DFT results

According to DFT-HSE06, LaPtSb in F-43m (on the lattice of LaNiSb) has a computed smallest direct gap of 1.628 eV.

At the DFT-HSE06 level, Ba2CuO3 in No. 71 (+0.75% biaxial strain in the (001) plane) shows a computed band gap of 0.00 eV.